SiO₂ in I4̄2d was studied in hybrid DFT (HSE06), where its computed widest band gap in the vicinity of the Fermi level equals 7.713 eV and its computed E_LUMO − E_HOMO equals 7.713 eV. In the lab, SiO2 (α-quartz, P3121) shows a band gap of 8.9 eV.

Within DFT (PBEsol), Ga on the Si site (Ga_Si) in Ag₃SiF₇ in Cm (1/4 substitution) is found to have a computed widest band gap in the vicinity of the Fermi level of 0.989 eV and a computed E_LUMO − E_HOMO of 0.000 eV.

SnGe2Si7 in Imm2 was studied in r2SCAN+SOC, where its computed widest band gap in the vicinity of the Fermi level equals 0.296 eV and its computed E_LUMO − E_HOMO equals 0.296 eV.

CsTe in Pbam was studied in B1WC, where its computed widest band gap in the vicinity of the Fermi level equals 1.923 eV and its computed E_LUMO − E_HOMO equals 1.923 eV.

Within DFT-LDA, GaAl₂Sb₃ in P2 is found to have a computed widest band gap in the vicinity of the Fermi level of 0.596 eV and a computed E_LUMO − E_HOMO of 0.596 eV.

Sr on the K site (Sr_K) (9-fold site) in K₂HZnSbS₄ in P1̄ (1/8 substitution) was studied in hybrid DFT (HSE06) (remark: doubtful: a missing or small moment may come from starting with too little spin, or none), where its computed widest band gap in the vicinity of the Fermi level equals 2.469 eV and its computed E_LUMO − E_HOMO equals 0.000 eV.

Sn substituting for Ga (site 2 of 2) in GaAl3As4 in P3m1 (12.5% Sn) was studied in hybrid DFT (HSE06), where its computed widest band gap in the vicinity of the Fermi level equals 1.237 eV and its computed E_LUMO − E_HOMO equals 0.000 eV. As measured, undoped Ga0.25Al0.75As (alloy, F-43m) has a band gap of 2.0 eV (300 K, indirect, Schottky barrier photoresponse).

Within DFT (PBEsol), Cu substituting for B in Mg3BN3 in P4/mmm (1 in 8) is found to have a computed widest band gap in the vicinity of the Fermi level of 1.035 eV and a computed E_LUMO − E_HOMO of 0.000 eV.

Within hybrid DFT (HSE06), Al on the Sn site (Al_Sn) in Ag₂SnSiTe₄ in Fmm2 (1/4 substitution) is found to have a computed widest band gap in the vicinity of the Fermi level of 0.301 eV and a computed E_LUMO − E_HOMO of 0.000 eV.

Re on the W site (Re_W) in WO₃ in P4̄2₁m (1/8 substitution) was studied in HISS, where its computed widest band gap in the vicinity of the Fermi level equals 2.277 eV and its computed E_LUMO − E_HOMO equals 0.000 eV. In the lab, undoped WO3 (P21/c) shows a band gap of 2.7 eV (indirect).

Within M05, a neutral vacancy on the Al sublattice (V_Al) (next to 4 P) in GaAl₃P₃Sb in P3m1 (32 atoms per supercell) (remark: doubtful: the run may have ended in a false, metastable or unconverged electronic or spin state) is found to have a computed widest band gap in the vicinity of the Fermi level of 0.590 eV, a total spin moment ms of the cell of 0.500 μ_B and a highest spin moment of any atom of 0.101 μ_B.

I on the Te site (I_Te) in Cu₂CdSiS₂Te₂ in C2 (1/8 substitution) was studied in BLYP+D3, where its computed widest band gap in the vicinity of the Fermi level equals 0.593 eV and its computed E_LUMO − E_HOMO equals 0.000 eV.

Cd₄OF₆ in P4₂/nmc was studied in RS-DDH, where its computed widest band gap in the vicinity of the Fermi level equals 5.274 eV and its computed E_LUMO − E_HOMO equals 5.274 eV.

Mg substituting for Na (site 1 of 3) in Na2ZrSe3 in C2/m (1 in 12) was studied in SOGGA, where its computed widest band gap in the vicinity of the Fermi level equals 1.087 eV and its computed E_LUMO − E_HOMO equals 0.000 eV.

Within hybrid DFT (HSE06), Al₂CS in I4̄2d is found to have a computed widest band gap in the vicinity of the Fermi level of 2.517 eV and a computed E_LUMO − E_HOMO of 2.517 eV.

Ge on the Ga site (Ge_Ga) (site 3 of 4) in InGa₄P₄As in Imm2 (1/12 substitution) was studied in hybrid DFT (HSE06), where its computed widest band gap in the vicinity of the Fermi level equals 1.360 eV and its computed E_LUMO − E_HOMO equals 0.000 eV.